Calculated properties

When hexagonal ZnTi6As2 [P-62m] is calculated with HSE06 hybrid DFT, the computed band gap Eg is 0.00 eV.
We ran HISS on the (110) face of orthorhombic Zr2Ni2Ge3 [Cmcm] (7.6 Å film) and found that its density of electronic states g(E) within roughly 0.2 eV on either side of the Fermi level is 0.397 states/eV per atom.
When trigonal Re2NiO8 [P-3m1] is calculated with rVV10, the largest atomic spin magnetic moment is 1.622 μ_B.
We ran r2SCAN meta-GGA on Be2Cd2Zn3S7 [Cm] and found that its unit-cell parameter a is 12.57 Å, its unit cell dimension b is 3.757 Å and its lattice parameter c is 11.55 Å.
When Si substituting for Al in Zr5AlSn3 [P63/mcm] (1 in 4) is calculated with r2SCAN meta-GGA, the ΔE_sub is -1.09 eV.
When the (100) face of tetragonal CoMgB [P4/nmm] (10.5 Å film) is calculated with MACE-MPA-0 (machine-learned potential), the surface energy per unit area is 1.73 J/m².
When the neutral lithium interstitial in trigonal Si5C3 [P3m1] (32-atom cell, Si-rich) is calculated with DFT-LDA (remark: doubtful: it includes the strain energy of another functional's geometry), the formation enthalpy is 0.33 eV.
We ran optB88-vdW on an antimony substitutional on tellurium in orthorhombic Mo3WSe6Te2 [Pmm2] (1 in 4) (remark: doubtful: the moment doesn't fit the electron count, so bands are partly filled on this k-mesh) and found that its total spin magnetic moment of the cell is 0.680 μ_B and its largest atomic spin magnetic moment is 0.133 μ_B.
We ran HSE06 hybrid DFT on the (001) face of orthorhombic Zn2PdBa [Cmcm] (15.1 Å film) and found that its work function φ is 3.30 eV.
We ran r2SCAN meta-GGA on the (010) face of monoclinic BiAlCa2O6 [P2_1/c] (8.4 Å film) and found that its computed minimum vertical band gap is 0.835 eV.
When a gallium substitutional on silicon (5-fold site) in tetragonal SnPd4Ca2Si3 [P-4m2] (1 in 12) is calculated with HSE06 hybrid DFT, the density of electronic states g(E) within roughly 0.4 eV on either side of the Fermi level is 0.379 states/eV per atom.
We ran r2SCAN meta-GGA on neutral interstitial tellurium in trigonal Bi2La3Te [P-3m1] (24-atom cell) and found that its density of electronic states g(E) within roughly 0.4 eV on either side of the Fermi level is 0.332 states/eV per atom.
We ran PET-MAD-S 1.6 (machine-learned potential) on tetragonal InAg2MgBa [I-4m2] and found that its atomic volume is 26.4 Å³/atom.
When orthorhombic SnNi5 [Cmmm] is calculated with DFT (PBEsol), the enthalpy of formation is -0.11 eV per atom.
We ran HLE17 on the (100) face of tetragonal Cs4Cl3Br [I4/mmm] (7.0 Å film) and found that its E_vac − E_VBM is 6.80 eV.
We ran OFR2 on the (101) face of tetragonal Ru2SrGe2 [I4/mmm] (11.9 Å film) and found that its density of electronic states g(E) within roughly 0.2 eV on either side of the Fermi level is 0.557 states/eV per atom.
We ran r2SCAN meta-GGA on neutral interstitial zinc in monoclinic ZnAgAu6Sr2 [C2/m] (30-atom cell) and found that its maximum host-atom displacement Δr_max is 0.443 Å.
When a chromium substitutional on manganese in cubic Mn2Sc2O7 [Fd-3m] (1 in 8) is calculated with r2SCAN+rVV10, the total spin magnetic moment of the cell is 23 μ_B and the largest atomic spin magnetic moment is 2.674 μ_B.
We ran N12 on Zn substituting for Pd in CoPdNi2 [P-6m2] (1 in 9) and found that its density of electronic states g(E) within roughly 0.4 eV on either side of the Fermi level is 1.281 states/eV per atom, its DOS spin polarization near EF is -67.16 % and its largest atomic spin magnetic moment is 1.735 μ_B.
When a nickel substitutional on platinum in cubic PtFe2 [Fd-3m] (1 in 8) is calculated with r2SCAN meta-GGA, the unit-cell parameter a is 6.756 Å, the average bond length at the dopant site (16 nearest neighbors) is 2.808 Å and the relative variation of the volume per atom is -0.926 %.
We ran PET-OMat-S (machine-learned potential) on the (101) face of tetragonal GaCo4Sc5 [P4/mmm] (9.2 Å film) and found that its surface energy per unit area is 1.76 J/m².
We ran GLLB-SC on Br substituting for Cl in SnClI [Pnma] (1 in 8) and found that its computed maximum gap around the Fermi energy is 3.795 eV and its computed HOMO-LUMO gap is 3.795 eV.
When rhombohedral MgTe [R-3m] is calculated with HSE06+D3(BJ), the computed maximum gap around the Fermi energy is 2.823 eV and the computed HOMO-LUMO gap is 2.823 eV. Experiment gives MgTe (zincblende, F-43m) a band gap of 3.4 eV (direct, low temperature).
We ran EAM (force field) on Ta2WMo2 [Fmm2] (remark: without LO-TO splitting) and found that its ω_max(Γ) is 234 cm⁻¹.